DFT results

When Be2ZnCd2SSe4 [#8] (Cm configuration, 67% heteroatomic pairs) is calculated with PBEsol, the energy relative to the Cm order with 42% unlike pairs is -5.970 meV/atom.
We ran HSE06 on ordered Si0.75Ge0.25C [#8] (Cm configuration, 33% heteroatomic pairs) and found that its energy relative to the Cm order with 42% unlike pairs is -0.859 meV/atom.
We ran HSE06 on ordered PbS0.625Se0.375 [#8] (Cm configuration, 50% heteroatomic pairs) (remark: doubtful: it includes the strain energy of another functional's geometry) and found that its energy relative to the Cm order with 42% unlike pairs is 0.178 meV/atom.
When Ga2AlB2As5 [#8] is calculated with r2SCAN, the energy relative to the Cm order with 42% unlike pairs is -5.224 meV/atom.
When W2MoSe3STe2 [P1] (P1 order with 38% unlike pairs) is calculated with PET-OMat-S+D3(BJ) (machine-learned potential), the energy relative to the Cm order with 42% unlike pairs is -3.105 meV/atom.
When Ga5NPAs3 [#1] (P1 configuration, 40% heteroatomic pairs) is calculated with r2SCAN, the energy relative to the Cm order with 42% unlike pairs is 2.614 meV/atom.